Compound	System	Functional	d$_{min}$(Al-Cu) at the Al solute [angstrom]	q$_{Bader}$ of the Al solute [e]	Aluminum solute atomic volume from Voronoi analysis [Å^3]
Al at the Σ13 (510)[001] symmetric tilt grain boundary in fcc Cu	most stable site, one solute atom per 0.98 nm²	r²SCAN	2.59	1.30	14.8